Q: What does MS-PBEl give for La1 Sn1 Y2 (space group P4mm, No. 99)?
A: The average DOS within approximately ±0.2 eV of the Fermi level is 0.954 states/eV per atom and the average Fermi velocity is 2.944 10⁵ m/s.